formula; case; functional; remark; surface stress along the cell's 4.75 Å edge (positive if tensile) [N/m]; surface stress perpendicular to the cell's 4.75 Å edge (positive if tensile) [N/m]; magnitude of the shear surface stress along the cell's 4.75 Å edge [N/m]
freestanding corundum-type Al2O3 (α phase, R-3c) nanosheet with (0001) faces and a thickness of 8 cation layers; indexed with a = 4.8 Å, b = 4.8 Å, c = 13.0 Å, coverage of 1 HCl per 20 Å² on each surface; r2SCAN+rVV10; not checked against measurements; -1.67; -2.83; 0.30